Simulation summary

r2SCAN+rVV10 run on α-cristobalite SiO2(101) with 4.9 single silanols per nm², reaction O-Co(acac)2* + H2O → O-Co(OH)(acac)* + Hacac (co-reactant's ligand exchange; following O-H* + Co(acac)3 → O-Co(acac)2* + Hacac; the grafted Co is bonded to one O and one OH of the surface), 1.63 nm² cell (remark: a structure isn't fully relaxed) finished: length of the new Co-O bond in the product = 1.82 Å, length of the new H-O bond in the product = 0.99 Å